formula, space group, case, method, remark, heat of formation [eV/atom]
ordered Sn0.5Ge0.5S0.25Se0.75, Pm, 4 + 4 superlattice, DFT (LDA), doubtful: it includes the strain energy of another functional's geometry, -0.33
In6As4SbP, P3m1, 1 + 1 superlattice, PET-OMAD-S (machine-learned potential), -, -0.16
Ni2GeSi, Pmc21, -, DFT-PBE, -, -0.38
GeBiSbS4, -, nanosheet, rSCAN, doubtful: it includes the strain energy of another functional's geometry, -0.25
Mg3Zn3SSe5, Cm, 1 + 1 superlattice, PET-MAD-S 1.6 (machine-learned potential), -, -1.17
Zr3Nb3Hg2, R-3, 2 + 2 superlattice, SevenNet-0 (machine-learned potential), -, 0.02
PbSnSTe, R3m, -, DFT (LDA), doubtful: it includes the strain energy of another functional's geometry, -0.39
ordered Sn0.5Si0.25Ge0.25, P2/m, 1 + 1 superlattice, DFT-r2SCAN, -, 0.19